Computed values

Calculations on AuCu4In3 (P3m1, No. 156) with r2SCAN yield a density of electronic states g(E) within roughly 0.2 eV on either side of the Fermi level of 0.327 states/eV per atom. With HSE06, we obtain for ordered Zn0.2Cd0.8S0.8Se0.2 (P1, No. 1) (uniaxially strained by -1% along [010]) a unit cell dimension a of 5.870 Å, a b-axis lattice constant of 7.068 Å, a c-axis length of 7.179 Å, a density ρ of 4.824 g/cc, a mean nearest-neighbour distance of 2.461 Å and a d_min(S–first shell) of 2.356 Å. With r2SCAN, we obtain for MoSeTe (P63mc, No. 186) a directionally averaged hole effective mass (harmonic mean) of 1.060 m₀. With PBEsol, we obtain for NbSn4 (I-42m, No. 121) a density of electronic states g(E) within roughly 0.4 eV on either side of the Fermi level of 0.509 states/eV per atom. With PBEsol, we obtain for Hf2Zr4RuSn2 (Amm2, No. 38) a lowest optical phonon frequency at Γ (imaginary shown as negative) of 70.77 1/cm. Calculations on RhNi (I41/amd) with RPA@r2SCAN yield a heat of formation of 0.03 eV atom⁻¹. Calculations on InAl5As3Bi3 (P3m1, No. 156) with MS1 yield a heat of formation of -0.17 eV atom⁻¹. With AK13, we obtain for AlGa4NP4 (P1) a CBM effective mass of 0.41 m₀.